Calculated properties

formula	space group	method	remark	average electron effective mass [mₑ]
RbAgAu6S4	Cm	PBEsol	doubtful	1.08